Simulation summary

1. CrSeI [P-3m1, #164]: r²SCAN+rVV10 (remark: the magnetic order is undecided) net spin moment 1.00 μB/atom
2. NiBBi [P-1, #2]: r²SCAN+rVV10 net spin moment 0.00 μB/atom
3. η-Cr3Nb3C: r²SCAN net spin moment 0.00 μB/atom
4. Mo2WO7 [P2_1, #4]: r²SCAN+rVV10 (remark: the magnetic order is undecided) net spin moment 0.00 μB/atom
5. IrAu2Pt2O5 [P4/mbm, #127]: r²SCAN net spin moment 0.00 μB/atom
6. BiPtO4 [P2/c]: r²SCAN+rVV10 net spin moment 0.00 μB/atom
7. AuCsGeS4 [P4_2/mnm, #136]: r²SCAN net spin moment 0.00 μB/atom
8. ZrSi2O6 [P-31m, #162]: r²SCAN net spin moment 0.00 μB/atom
9. TiY2BaO6 [Cmc2_1, #36]: r²SCAN net spin moment 0.00 μB/atom
10. TiMgCl4 [P2/c, #13]: r²SCAN+rVV10 net spin moment 0.00 μB/atom
11. AlScMnO4 [R3m, #160]: r²SCAN+U net spin moment 0.00 μB/atom
12. Fe12LuB6 [R-3m, #166]: r²SCAN net spin moment 1.36 μB/atom
13. OsFeO4 [Pnc2, #30]: r²SCAN+U net spin moment 0.00 μB/atom
14. Al3RuCr [P4mm, #99]: r²SCAN net spin moment 0.00 μB/atom
15. MnMgEr4 [F-43m, #216]: r²SCAN (remark: 4f moments left out) net spin moment 0.31 μB/atom
16. Zn2HfO4 [Pc]: r²SCAN net spin moment 0.00 μB/atom